{"formula": "Ti4CoIr3Ge4", "sg": "Pm", "xc": "MS0", "remark": "doubtful: it includes the strain energy of another functional's geometry", "energy of mixing from TiIrGe and TiCoGe in the Pnma structure [meV/atom]": 2.333}